Simulation summary

Compound & System & Functional & Remark & Result \\
\hline
MnP-type NiSi(010) / 4 atomic planes of rock-salt TiN(001) / MnP-type NiSi(010) junction & written from the bottom layer up, lattice-matched with 5:16:5 surface cells, strains up to 3%, close-packed rows misoriented by 3° at the lower interface and 3° at the upper & r2SCAN meta-GGA & an idealized interface; a lower structure may exist & interlayer spacing (between the lower NiSi and the TiN) 2.33 Å; shortest Si-N distance (between the lower NiSi and the TiN) 1.77 Å; shortest Si-Ti distance (between the lower NiSi and the TiN) 2.59 Å; shortest Ni-N distance (between the lower NiSi and the TiN) 1.89 Å; shortest Ni-Ti distance (between the lower NiSi and the TiN) 2.65 Å \\
the aqueous cleavage of the Si-N bond of SiF3-N(SiH3)2 (a cluster model of silicon nitride) by two HF & 3 further explicit waters, etchant at 1 mol/L, its parts already together, associative path & ωB97M-V/SMD//B3LYP-D4 & this method missed its lab check & electronic energy of the reactant complex relative to the separated reactants -25.6 kJ/mol; electronic energy of the first transition state relative to the separated reactants (Si-F forms and 2 H transfers) -23.2 kJ/mol; electronic energy of the first intermediate relative to the separated reactants (adduct) -59.7 kJ/mol; electronic energy of the second transition state relative to the separated reactants (H transfer) -40.2 kJ/mol; electronic energy of the second intermediate relative to the separated reactants (adduct) -62.0 kJ/mol; electronic energy of the third transition state relative to the separated reactants (Si-O forms) -54.4 kJ/mol \\
two-atom system of uncharged B and As in free space & lowest state identified, spin-unrestricted SCF & scalar-relativistic r²SCAN & spin-contaminated, so the true ground state's may differ & net number of unpaired spins (0.1 Å apart) 0.00 \\
polar Pca2₁ HfO$_{2}$ containing Mg on 3.12% of cation sites together with compensating O-site vacancies on 1.56% of O sites & fully relaxed, one Hf$_{31}$MgO$_{63}$ special quasirandom structure (SQS), single-domain, x_1 along the long axis and x_3 along P, with P referenced to fluorite & HSE06 hybrid DFT & not checked against measurements & piezoelectric constant e33 -1.18 C/m²; piezoelectric constant e31 -1.76 C/m²; piezoelectric constant e32 -1.38 C/m²; piezoelectric constant e15 -0.31 C/m²; piezoelectric constant e24 0.51 C/m² \\